Simulation summary

formula & symmetry & case & theory & remark & result \\
\hline
TiNbMo$_4$ & Cmmm, no. 65 & (010)-oriented surface, 14.3 Å thick & GGA-PBEsol & doubtful & electronic density of states near the Fermi level (within about 0.2 eV) 1.156 states/eV per atom \\
V$_4$NiGa & Cmmm, no. 65 & (010)-oriented surface, 6.2 Å thick & GGA-PBEsol & - & electronic density of states near the Fermi level (within about 0.2 eV) 1.501 states/eV per atom \\
USi & Pnma & (010) surface, 7.0 Å film & BEEF-vdW & - & electronic density of states near the Fermi level (within about 0.2 eV) 1.859 states/eV per atom; spin polarisation of the electronic states near the Fermi level 27.42 %; largest local spin magnetic moment μ$_{spin}$ 1.754 μB \\
V$_3$Mo & Cmcm, no. 63 & (001)-oriented surface, 6.4 Å thick & r²SCAN & - & electronic density of states near the Fermi level (within about 0.2 eV) 1.193 states/eV per atom \\
Sc$_5$Co & C2/m, no. 12 & (100)-oriented surface, 10.1 Å thick & vdW-DF2 & - & electronic density of states near the Fermi level (within about 0.2 eV) 1.574 states/eV per atom \\
RuRhCo & I4mm, no. 107 & - & HSE & - & electronic density of states near the Fermi level (within about 0.2 eV) 0.623 states/eV per atom; spin polarisation of the electronic states near the Fermi level 26.83 %; largest local spin magnetic moment μ$_{spin}$ 2.242 μB \\
Ca2PtAs2 & C2/m & (001) surface, 9.6 Å film & GGA-PBEsol & - & electronic density of states near the Fermi level (within about 0.2 eV) 0.581 states/eV per atom \\
YNiGa & Pnma, no. 62 & (010)-oriented surface, 8.5 Å thick & HSE12 & - & electronic density of states near the Fermi level (within about 0.2 eV) 0.396 states/eV per atom \\
LaRu$_2$Sb$_2$ & I4/mmm, no. 139 & (101)-oriented surface, 12.3 Å thick & GGA-PBEsol & - & electronic density of states near the Fermi level (within about 0.2 eV) 0.765 states/eV per atom \\
Ru$_2$Ir$_2$CuAl$_3$ & R-3m, no. 166 & (10-10)-oriented surface, 4.9 Å thick & DFT-LDA & - & electronic density of states near the Fermi level (within about 0.2 eV) 1.293 states/eV per atom \\
PtAg & R-3m, no. 166 & (10-11)-oriented surface, 7.2 Å thick & GGA-PBEsol & - & electronic density of states near the Fermi level (within about 0.2 eV) 1.054 states/eV per atom \\
Mg$_4$Ag$_3$Sn & R-3m, no. 166 & (11-20)-oriented surface, 9.5 Å thick & GGA-PBEsol & doubtful & electronic density of states near the Fermi level (within about 0.2 eV) 0.341 states/eV per atom \\
FeTa2S6 & C2/m & sheet, 1 layer & r²SCAN+rVV10 & - & electronic density of states near the Fermi level (within about 0.2 eV) 0.159 states/eV per atom; spin polarisation of the electronic states near the Fermi level -14.54 %; largest local spin magnetic moment μ$_{spin}$ 2.506 μB \\
Mg$_3$YZn$_3$ & P6$_3$/m, no. 176 & (0001)-oriented surface, 11.4 Å thick & r²SCAN+D3(BJ)-ATM & - & electronic density of states near the Fermi level (within about 0.2 eV) 0.568 states/eV per atom \\
VMo & Fd-3m, no. 227 & - & mBEEF & - & electronic density of states near the Fermi level (within about 0.2 eV) 0.809 states/eV per atom; mean magnitude of the group velocity on the Fermi surface 5.491 10⁵ m/s \\
Ti$_2$Ta$_2$Zn & Fmmm, no. 69 & - & r²SCAN+SOC & - & electronic density of states near the Fermi level (within about 0.2 eV) 1.231 states/eV per atom \\
TaAl & I4$_1$/amd, no. 141 & (101)-oriented surface, 10.7 Å thick & HSE & - & electronic density of states near the Fermi level (within about 0.2 eV) 0.515 states/eV per atom \\
Y$_3$Ag$_2$Si$_4$ & C2/m, no. 12 & (010)-oriented surface, 4.2 Å thick & r²SCAN & - & electronic density of states near the Fermi level (within about 0.2 eV) 0.439 states/eV per atom \\
Sc2Pt4AlSi & Amm2 & (010) surface, 8.8 Å film & r²SCAN+SOC & - & electronic density of states near the Fermi level (within about 0.2 eV) 0.404 states/eV per atom \\
Ag$_2$Al & C2/c, no. 15 & - & GGA-PBEsol & - & electronic density of states near the Fermi level (within about 0.2 eV) 0.303 states/eV per atom \\
NiCuAl & I4mm & - & r²SCAN & - & electronic density of states near the Fermi level (within about 0.2 eV) 0.427 states/eV per atom; mean magnitude of the group velocity on the Fermi surface 6.727 10⁵ m/s \\
Au$_4$Sn$_2$Bi$_3$ & C2/m, no. 12 & - & HSE & - & electronic density of states near the Fermi level (within about 0.2 eV) 0.416 states/eV per atom \\
MgIrP & Pnma, no. 62 & (100)-oriented surface, 6.4 Å thick & MGGAC & - & electronic density of states near the Fermi level (within about 0.2 eV) 0.471 states/eV per atom \\
AgTlO$_2$ & R-3m, no. 166 & (10-10)-oriented surface, 9.9 Å thick & HSE & - & electronic density of states near the Fermi level (within about 0.2 eV) 0.387 states/eV per atom \\
Ca$_2$Sc$_2$Sb$_2$P & I4/mmm, no. 139 & - & GGA-PBEsol & - & electronic density of states near the Fermi level (within about 0.2 eV) 0.669 states/eV per atom; Hill shear modulus 31.94 GPa; Hill-averaged Young's modulus 80.52 GPa; elastic stiffness constant C$_{11}$ 143.7 GPa; elastic stiffness constant C$_{12}$ 13.75 GPa; elastic stiffness constant C$_{13}$ 16.96 GPa \\
TiPd7Cu4 & P-3m1 & (10-10) surface, 11.1 Å film & DFT-LDA & doubtful: the cell's symmetry or starting geometry may have kept it from a lower structure & electronic density of states near the Fermi level (within about 0.2 eV) 0.533 states/eV per atom \\
CaNiGa2 & Cmcm & (110) surface, 7.4 Å film & GGA-PBEsol & doubtful & electronic density of states near the Fermi level (within about 0.2 eV) 0.459 states/eV per atom \\
Sr$_2$Pt$_2$In & C2/c, no. 15 & (010)-oriented surface, 5.9 Å thick & r²SCAN & - & electronic density of states near the Fermi level (within about 0.2 eV) 0.515 states/eV per atom \\
Lu2Cu2In & P4/mbm & (100) surface, 3.6 Å film & r²SCAN+D3(BJ)-ATM & - & electronic density of states near the Fermi level (within about 0.2 eV) 0.847 states/eV per atom \\
CoNiCu$_2$ & R-3m, no. 166 & (11-20)-oriented surface, 7.4 Å thick & TM & - & electronic density of states near the Fermi level (within about 0.2 eV) 0.754 states/eV per atom; spin polarisation of the electronic states near the Fermi level -47.77 %; largest local spin magnetic moment μ$_{spin}$ 1.894 μB \\
Y2Fe2CSn2 & C2/m & - & r²SCAN & - & electronic density of states near the Fermi level (within about 0.2 eV) 0.557 states/eV per atom; Hill shear modulus 49.82 GPa; Hill-averaged Young's modulus 128.4 GPa; Poisson's ratio (Hill) 0.289; longitudinal sound speed in the polycrystalline material 4.937 km s⁻¹; transverse elastic wave velocity in the polycrystal 2.689 km s⁻¹ \\
VMoO$_5$ & Cm, no. 8 & - & BLYP & - & electronic density of states near the Fermi level (within about 0.2 eV) 0.182 states/eV per atom \\